Calculated properties

compound	system	method	remark	intensity-weighted average harmonic wavenumber [cm-1]
α-cristobalite SiO2(101) with 4.9 single silanols per nm²	band of the symmetric C-H stretch of CH3 bonded to N (6 modes per cell) at the reacting site after the step Zn-O-H* + Hf(NMe2)4 → Zn-O-Hf(NMe2)3* + HNMe2 (earlier: ZnMe2 binds at O-H and loses Me as CH4, then H2O replaces the grafted group's Me with OH, releasing CH4), 1.6 nm² cell	rev-vdW-DF2	such values missed their lab check in r2SCAN+rVV10; the product may have lower forms	2866